Calculated properties

1. NiSc6Te2 (P31m), Se_Te, 1 in 6: r²SCAN mean density of states in a window of roughly ±0.4 eV centred on EF 0.984 states/eV per atom
2. TiZr2Hf3N6 (P2/m): LDA mean density of states in a window of roughly ±0.4 eV centred on EF 0.326 states/eV per atom